Simulation summary

At the TASK level, a Ga vacancy with added H near the interface of amorphous SiO2 on amorphous InGaZnO4 (model 2) (2.4 Å from interface 1 on the amorphous InGaZnO4 side) (remark: one site in one model; shallow levels aren't counted; the defect moves or rebonds away from this site; includes a wider rearrangement of the stack) shows a stable charge state at the a-InGaZnO4 VBM of 2 e and a q at EF = E_CBM of amorphous InGaZnO4 of -2 e.